Simulation summary

extra oxygen atom in an interstitial position near the SiO₂/SiC(11̄00) boundary (4H polytype), 4.7 Å into amorphous SiO₂ from interface 2, bonded to 1 O + 1 Si at charge 0 and to 2 Si at charge -2 by HSE06 hybrid DFT (remark: one site in one model) => spin-only total magnetic moment of the supercell, charge state -2 0.00 μB, nearest-neighbour distance of the O atom (O–Si), q = -2 1.610 Å, IAO charge of the O atom, charge state -2 -0.94 e